We ran r2SCAN on Pd replacing Pt (4-fold site) in Y<sub>2</sub>Pt<sub>3</sub>AuAl<sub>4</sub> (P-4m2) (1 in 12) and found that its lattice constant a is 4.230 Å, its lattice constant c is 10.40 Å, its mean distance from the doped site to its 4 nearest neighbours is 2.546 Å and its change in volume per atom is 0.050 %.
When In replacing Sn (site 2 of 2) in ordered Sn<sub>0.6</sub>Ge<sub>0.4</sub>Se<sub>2</sub> (P-3m1) (1 in 9) is calculated with LDA, the density of states within about 0.4 eV of the Fermi level is 0.406 states/eV per atom.